Calculations on CuMnAm2O6 in P21/c with r²SCAN+U yield a formation enthalpy of -2.42 eV per atom.